DFT results

crystal	symmetry	functional	remark	formation energy per atom [eV atom⁻¹]
CaAgPO<sub>4</sub>	Cmcm, orthorhombic	PBEsol	-	-2.26
Pb<sub>5</sub>S<sub>2</sub>SeTe<sub>2</sub>	R3m, rhombohedral	PBEsol	-	-0.30
NaBiTe<sub>2</sub>	R-3m, rhombohedral	PBEsol	-	-0.52
BaHfNi4Al6	P6/mmm	PBE	doubtful: it includes the strain energy of another functional's geometry	-0.36
WNbS<sub>2</sub>Te<sub>2</sub>	P-6m2, hexagonal	PBE+D3(BJ)	-	-0.64
Hf<sub>2</sub>ZrTaSe<sub>8</sub>	P2/m, monoclinic	r2SCAN	doubtful: it includes the strain energy of another functional's geometry	-1.37
Cd<sub>4</sub>SnSiO<sub>8</sub>	C2/m, monoclinic	LAK	doubtful: it includes the strain energy of another functional's geometry	-1.75
Zn2TaNb3Ge4Sb2	I4mm	WC	-	-0.07